DFT results

| crystal | case | method | remark | position of the 0/-1 charge transition level relative to the valence-band maximum of 4H-SiC [eV] |
|---|---|---|---|---|
| Si vacancy with added 2 H near the interface of nitrided SiO2 on 4H-SiC(11-20) | 2.2 Å into the 4H-SiC from interface 1 | HSE | one site in one model; a broken-symmetry spin state; this method missed its lab check | 1.49 |